When FePtNi2 (P2/m, #10) ((010) in-plane biaxial strain of +0.75%) is calculated with EAM (force field), the energy relative to the unstrained structure is 0.504 meV per atom and the average in-plane normal stress (+ tensile, − compressive) is 0.897 GPa.
When Ba3CdF8 (Pm, #6) (+2.4% [100] uniaxial strain, lateral dimensions fixed) is calculated with SevenNet-l3i5 (machine-learned potential), the energy relative to the unstrained structure is 2.275 meV per atom and the σ_uniaxial (tensile > 0) is 1.620 GPa.
When Sn2Si3CGe4 (Imm2, #44) ((001) in-plane biaxial strain of +1%) is calculated with GFN1-xTB (tight binding), the energy relative to the unstrained structure is 1.386 meV per atom and the average in-plane normal stress (+ tensile, − compressive) is 1.030 GPa.
We ran PET-OMAD-S (machine-learned potential) on TiTa7Al2C6 (P3m1) (-1.5% biaxial strain in the (0001) plane, other dimensions held) and found that its energy relative to the unstrained structure is 9.303 meV per atom and its average in-plane normal stress (+ tensile, − compressive) is -8.218 GPa.
We ran GGA-PBEsol on ordered GeS0.5Te0.5 (Cm, #8) (uniaxially strained by -1.2% along [100]) and found that its energy relative to the unstrained structure is 0.562 meV per atom and its σ_uniaxial (tensile > 0) is -0.618 GPa.
When Ti4HfCN4 (R3m) (-2.25% biaxial strain in the (0001) plane) is calculated with PET-OMat-S (machine-learned potential), the energy relative to the unstrained structure is 15.99 meV per atom and the average in-plane normal stress (+ tensile, − compressive) is -11.43 GPa.
When α-LiAlO2 (R-3m) (-1.5% uniaxial strain along [0001], other dimensions held) is calculated with r²SCAN, the energy relative to the unstrained structure is 1.563 meV per atom and the σ_uniaxial (tensile > 0) is -4.230 GPa.
When ordered Hg0.5Zn0.5Se0.5Te0.5 (R3m, #160) (+2% [11-20] uniaxial strain, lateral dimensions fixed) is calculated with HSE (remark: doubtful: it includes the strain energy of another functional's geometry), the energy relative to the unstrained structure is 6.778 meV per atom.
When hexagonal ReB2 (P6_3/mmc, #194) (uniaxially strained by +2% along [1-100]) is calculated with PET-OMat-S (machine-learned potential), the energy relative to the unstrained structure is 7.397 meV per atom and the σ_uniaxial (tensile > 0) is 13.03 GPa.
When CdHg2Te3 (C2) (+1.5% uniaxial strain along [100]) is calculated with MACE-MPA-0 (machine-learned potential), the energy relative to the unstrained structure is 0.618 meV per atom and the σ_uniaxial (tensile > 0) is 0.401 GPa.
We ran r²SCAN on FeSi-type OsSi (P2_13, #198) (+2% biaxial (111) strain at constant perpendicular cell length) and found that its energy relative to the unstrained structure is 17.78 meV per atom and its average in-plane normal stress (+ tensile, − compressive) is 10.06 GPa.
We ran WC on wurtzite ZnO ((0001) in-plane biaxial strain of -3%) and found that its energy relative to the unstrained structure is 15.35 meV per atom and its average in-plane normal stress (+ tensile, − compressive) is -6.971 GPa.